PdAgF6 (Cc) / r2SCAN shifted to the HSE06 gap / principal refractive index at 589 nm (12° from a): 2.24 / b-axis refractive index at 589 nm: 2.27 / principal refractive index at 589 nm (axis inclined 14° to c): 2.36
C11H9ClN2O4 (P-1) / r2SCAN+rVV10 / per-atom electron population of the occupied C(2p) states: 2.7 / centre of gravity of the occupied C 2p states with respect to the top of the valence band: -5.74 eV / per-atom electron population of the occupied H(1s) states: 0.6 / centre of gravity of the occupied H 1s states with respect to the top of the valence band: -6.22 eV / per-atom electron population of the occupied O(2p) states: 4.3 / centre of gravity of the occupied O 2p states with respect to the top of the valence band: -4.69 eV
NpNaP2O7 (C2) / r2SCAN meta-GGA / effective mass of electrons: 16.00 m₀
SnNi2Mg (P63/mmc) / r2SCAN meta-GGA / per-atom electron population of the occupied Ni(3d) states: 9.0 / EF-referenced center of mass of the occupied Ni 3d partial DOS: -1.69 eV / per-atom electron population of the occupied Sn(5s) states: 1.5 / EF-referenced center of mass of the occupied Sn 5s partial DOS: -8.19 eV / per-atom electron population of the occupied Sn(5p) states: 3.5 / EF-referenced center of mass of the occupied Sn 5p partial DOS: -3.61 eV
MgNaF3 (Pnma) / r2SCAN meta-GGA / elastic stiffness C44: 41.9 GPa / elastic stiffness C55: 50.4 GPa / elastic stiffness C66: 48.4 GPa
Ca2RuZn3 (R-3m) / r2SCAN meta-GGA / (ρλ)_max (worst transport axis): 23.3 ×10⁻¹⁶ Ω m²
PdAcSi3 (I4mm) / r2SCAN meta-GGA / mean Bader effective charge QB of Ac: 1.73 e / mean Bader effective charge QB of Pd: -1.08 e / mean Bader effective charge QB of Si: -0.21 e
Pt2MgCaGe2 (P-3m1) / r2SCAN meta-GGA (remark: metallic, and in good metals electrons carry most of the heat) / B/G ratio: 2.45 / speed of sound (longitudinal): 4.06 km s⁻¹ / transverse speed of sound: 2.09 km s⁻¹ / mean sound speed: 2.34 km s⁻¹ / Debye temperature: 261 K / κL,min: 0.65 W m⁻¹ K⁻¹
BiK9P4S16 (P21212) / r2SCAN+rVV10 shifted to the HSE06 gap / refractive index along the a axis at 589 nm: 2.19 / b-axis refractive index at 589 nm: 2.29 / c-axis refractive index at 589 nm: 2.22
Bi3O2S3 (I4/mmm) / r2SCAN+rVV10 / energy separation between the two highest valence bands: 0.16 eV
Co2NiLi3O6 (C2/m) / r2SCAN+U / average QTAIM atomic volume of Li: 2.8 Å^3 / average QTAIM atomic volume of Ni: 7.4 Å^3 / average QTAIM atomic volume of Co: 7.0 Å^3 / average QTAIM atomic volume of O: 11.2 Å^3
In2BiCaO6 (R3) / r2SCAN shifted to the HSE06 gap / no(589 nm): 2.42 / c-axis refractive index at 589 nm: 1.98
AgSeS (P2/m) / r2SCAN meta-GGA / silver 4d density of states at the Fermi energy per eV per silver atom: 0.20 / selenium 4p density of states at the Fermi energy per eV per selenium atom: 0.53 / sulfur 3p density of states at the Fermi energy per eV per sulfur atom: 0.61
Zn2NbTi3 (Cmmm) / r2SCAN meta-GGA / total magnetic moment per atom: 0.01 Bohr magnetons per atom
AgHgBr2Cl (P21/m) / r2SCAN+rVV10 / V/N: 27.6 Å³ per atom
PdNi6V (P4/mmm) / r2SCAN meta-GGA / per-atom electron population of the occupied V(3d) states: 3.9 / EF-referenced center of mass of the occupied V 3d partial DOS: -2.69 eV / per-atom electron population of the occupied Ni(3d) states: 8.8 / EF-referenced center of mass of the occupied Ni 3d partial DOS: -2.04 eV / per-atom electron population of the occupied Pd(4d) states: 9.4 / EF-referenced center of mass of the occupied Pd 4d partial DOS: -3.42 eV
SnCoMg (P4/nmm) / r2SCAN meta-GGA / Co spin moment magnitude (with SOC): 1.20 μB
Mn2CsBr6 (C2/m) / r2SCAN+U+rVV10 / formation energy per atom: -1.25 eV atom⁻¹
BiCaO2Cl (P21/m) / r2SCAN meta-GGA / per-atom electron population of the occupied Cl(3p) states: 5.7 / centre of gravity of the occupied Cl 3p states with respect to the top of the valence band: -2.00 eV
NiCoLaSi2 (I-4m2) / r2SCAN meta-GGA / average QTAIM atomic volume of La: 19.9 Å^3 / average QTAIM atomic volume of Co: 14.0 Å^3 / average QTAIM atomic volume of Ni: 14.2 Å^3 / average QTAIM atomic volume of Si: 16.7 Å^3
MgB2H8 (F222) / r2SCAN meta-GGA / effective hole mass parallel to a: 4.9 m₀ / effective hole mass parallel to b: 6.6 m₀ / hole effective mass along [001]: 9.4 m₀
InNaRb2Sb2 (Ibam) / r2SCAN+rVV10 / abs(CQ) for Na: 1.54 MHz / Na NQR frequency ν_NQR (highest line): 0.778 MHz / principal component of the electric field gradient at the indium site: 1.95 ×10²¹ V/m² / asymmetry parameter of the electric field gradient at In: 0.13 / abs(CQ) for In: 36.4 MHz / In NQR frequency ν_NQR (highest line): 6.06 MHz
PdMgAs (P4/nmm) / r2SCAN meta-GGA / reflectivity at 450 nm: 34 % / reflectivity at 550 nm: 20 % / reflectivity at 633 nm: 22 % / reflectivity at 650 nm: 26 %
Rb3GePSe7 (P-1) / r2SCAN+rVV10 / average QTAIM atomic volume of Rb: 28.9 Å^3 / average QTAIM atomic volume of Ge: 15.9 Å^3 / average QTAIM atomic volume of P: 15.1 Å^3 / average QTAIM atomic volume of Se: 37.2 Å^3
AuF2 (Cmce) / r2SCAN+rVV10 / B/G ratio: 3.53 / speed of sound (longitudinal): 2.85 km s⁻¹ / transverse speed of sound: 1.29 km s⁻¹ / mean sound speed: 1.46 km s⁻¹ / Debye temperature: 177 K / κL,min: 0.50 W m⁻¹ K⁻¹
Ca2Pd4AuSn3 (P-4m2) / r2SCAN meta-GGA / average QTAIM atomic volume of Ca: 14.7 Å^3 / average QTAIM atomic volume of Pd: 22.9 Å^3 / average QTAIM atomic volume of Au: 23.9 Å^3 / average QTAIM atomic volume of Sn: 23.4 Å^3
Y3SbS (Pnma) / r2SCAN+rVV10 / V/N: 25.3 Å³ per atom
AuCu4Pd15 (P4/mmm) / r2SCAN meta-GGA / palladium 4d density of states at the Fermi energy per eV per palladium atom: 1.28 / copper 3d density of states at the Fermi energy per eV per copper atom: 0.15 / gold 5d density of states at the Fermi energy per eV per gold atom: 0.22
NiSc2Ge3 (Cm) / r2SCAN meta-GGA / mean Bader effective charge QB of Sc: 1.50 e / mean Bader effective charge QB of Ni: -0.67 e / mean Bader effective charge QB of Ge: -0.77 e
NpCs3F7 (Cm) / r2SCAN+U / V/N: 24.5 Å³ per atom
Pd2Rh4Zr2B (I4/mmm) / r2SCAN meta-GGA / closest Rh–B contact distance: 2.06 Å / closest Pd–B contact distance: 2.08 Å / closest Zr–Rh contact distance: 2.84 Å
RhRuCa2Ge2 (P-4m2) / r2SCAN meta-GGA / plasma frequency ωp: 2.70 eV / Fermi velocity vF (rms): 3.30 ×10⁵ m/s / ρ·λ: 23.9 ×10⁻¹⁶ Ω m² / plasma frequency along the direction where it is lowest: 1.83 eV / plasma frequency along the direction where it is highest: 3.04 eV / ρ × λ (best axis): 19.9 ×10⁻¹⁶ Ω m²